Calculated properties

formula  system  theory  remark  segregation energy from the ninth atomic layer to the top atomic layer (a covered site) (negative if favourable) [eV]  segregation energy from the ninth atomic layer to the top atomic layer (a threefold site next to one anion) (negative if favourable) [eV]  segregation energy from the ninth atomic layer to the third atomic layer (negative if favourable) [eV]  segregation energy from the ninth atomic layer to the fifth atomic layer (negative if favourable) [eV]  segregation energy from the ninth atomic layer to the seventh atomic layer (negative if favourable) [eV]
H-covered GaP(001)-2×2  neutral C atom on P's site, one H on each dimer, 1.18 nm² cell  RPBE//r2SCAN+rVV10  r2SCAN+rVV10 missed its lab check  -0.43  0.15  -0.36  -0.06  -0.08
InP(001)-(2×2), H-covered  neutral Bi atom on P's site, one H on each dimer, 1.39 nm² cell  HSE06-D3(BJ)//r2SCAN+rVV10  r2SCAN+rVV10 missed its lab check  0.05  -1.08  -0.62  -0.05  -0.14